First-principles data

We ran r2SCAN+rVV10 on defect chalcopyrite cadmium indium selenide and found that its minimum optical phonon frequency at q = 0 is 58 1/cm and its phonon ω_max is 232 1/cm. We ran r2SCAN meta-GGA on dicalcium hexaborate in P2₁/c and found that its total (electronic + ionic) dielectric constant is 6.9.